Calculated properties

Formula, Symmetry, Theory, Remark, Formation energy [eV/atom]
IrZn2Ge, P63/mmc, LDA+SOC, -, -0.23
AuZn₄Ga, "P4/mmm, tetragonal", DFT (PBEsol), -, -0.08
Sc₂Sb₂Se₃S₃, "Pm, monoclinic", r2SCAN+rVV10, -, -1.19
Au₃Cu₂Zn₃, "P-62m, hexagonal", DFT (r2SCAN), -, -0.14
Ag₂SbS₃, "Imm2, orthorhombic", r2SCAN+SOC, -, -0.18
Pb5SnSeS5, Pm, hybrid DFT (HSE06), -, -0.52
La₃Al₂, "P4/mbm, tetragonal", DFT (r2SCAN), -, -0.31
SrCaAg, "C2/m, monoclinic", hybrid DFT (HSE06), doubtful: it includes the strain energy of another functional's geometry, -0.19
Zn₃HgSe₂Te₂, "Cm, monoclinic", DFT (r2SCAN), -, -0.56
Sn₅CdTeSe₅, "Cm, monoclinic", PET-MAD-S 1.6 (machine-learned potential), -, -0.42
ScMnSi, "P4/nmm, tetragonal", DFT (PBEsol), -, -0.66
Ta₄Re₃Ir, "Pmmm, orthorhombic", hybrid DFT (HSE06), -, -0.56
Ta₃Ti₂WRu₆, "Imm2, orthorhombic", hybrid DFT (HSE06), -, -0.58
Cs2Br2Cl3F, P3m1, SevenNet-l3i5+D3(BJ) (machine-learned potential), doubtful: it relaxed to a cell whose proportions differ from the given one's by over 8%, -1.40
IrCo₃Si₂, "Pmc2₁, orthorhombic", MACE-MPA-0 (machine-learned potential), -, -0.46
RbLi₂YCl₆, "R-3, rhombohedral", DFT (PBEsol), -, -2.13